{"formula": "MnNiS2", "sg": "P-4m2", "xc": "HSE06 hybrid DFT", "remark": "doubtful: it includes the strain energy of another functional's geometry", "formation energy per atom [eV/atom]": 0.0}
{"formula": "Pd5Ni4", "sg": "C2/m", "xc": "DFT (PBEsol)", "remark": "doubtful", "degree of spin polarisation around EF [%]": -76.06}
{"formula": "Pd4NiCuSn2", "sg": "Pmmm", "xc": "HISS", "cell volume per atom [Å3/atom]": 15}
{"formula": "Be2Zn2STe3", "sg": "Pmm2", "case": "at 1 GPa", "xc": "B1WC", "calculated Eg [eV]": 2.4}
{"formula": "Cd3Hg5S7Se", "sg": "P3m1", "xc": "DFT-LDA", "cell volume per atom [Å3/atom]": 24}
{"formula": "K2Ca2SbBi", "sg": "P4mm", "xc": "HSE06 hybrid DFT", "elastic stiffness coefficient c33 [GPa]": 31.48, "elastic stiffness coefficient c44 [GPa]": 6.98, "polycrystalline Poisson's ratio ν (Hill average)": 0.271, "polycrystalline longitudinal sound velocity [km s⁻¹]": 3.064, "S-wave velocity of the polycrystalline material [km s⁻¹]": 1.718, "Debye temperature from elastic wave velocities [K]": 166.1}
{"formula": "SrMnCl4", "sg": "P2/m", "case": "on the lattice of CaMnCl4", "xc": "rev-vdW-DF2", "magnetic moment [μB/atom]": 0.8}
{"formula": "AgCu2Al", "sg": "Pm", "xc": "EAM (force field)", "remark": "without LO-TO splitting", "highest-frequency Γ mode without LO–TO splitting [cm-1]": 305}
{"formula": "CsKInBi", "sg": "R3m", "case": "P = 1.5 GPa", "xc": "AK13", "direction-averaged hole mass mh (harmonic mean) [m_e]": 1.043}
{"formula": "Fe2Co9Pd", "sg": "P3m1", "case": "uniaxial [0001] strain of +2%", "xc": "EAM (force field)", "cell volume per atom [Å3/atom]": 12}
{"formula": "C2N2S2Se", "sg": "Pnma", "case": "(001)-plane biaxial strain: +2.4%", "xc": "HSE06+D3(BJ)", "calculated Eg^dir [eV]": 3.435}
{"formula": "ordered CaIn0.8Al0.2", "sg": "P4/mmm", "case": "using the Ca5Mg4Al cell parameters", "xc": "DFT (PBEsol)", "elastic stiffness coefficient c33 [GPa]": 38.12, "elastic stiffness coefficient c44 [GPa]": 32.23, "polycrystalline Poisson's ratio ν (Hill average)": 0.222, "polycrystalline longitudinal sound velocity [km s⁻¹]": 3.645, "S-wave velocity of the polycrystalline material [km s⁻¹]": 2.178, "Debye temperature from elastic wave velocities [K]": 233.6}
{"formula": "elpasolite Rb2KYF6", "sg": "Fm-3m", "xc": "DFT (PBEsol)", "median photon energy of the optical transitions [eV]": 14.81}
{"formula": "GeSn2S4Se2", "sg": "C2/m", "case": "using the HfSn2S4Se2 cell parameters", "xc": "HSE06+D3", "avg. NN distance rNN [Å]": 2.529, "mean distance d_avg of the 6 nearest atoms from the Ge site [Å]": 2.528}
{"formula": "MoAu8", "sg": "I4/mmm", "case": "on the lattice of MoIr8", "xc": "HSE06 hybrid DFT", "near-Fermi-level density of states (DOS, window half-width ≈ 0.2 eV) [states/eV per atom]": 0.391, "degree of spin polarisation around EF [%]": -11.22, "maximum local spin moment [Bohr magnetons]": 2.349}
{"formula": "MgMn3Hg2Te6", "sg": "C2", "xc": "HSE06 hybrid DFT", "formation energy per atom [eV/atom]": -0.6}